First-principles data

C16H10ZnN4O2 in P-1, No. 2, at 2 GPa by r2SCAN+D3(BJ) -> longest C–neighbour distance in the first coordination sphere 1.433 Å, dilatation ΔV/V -8.819 %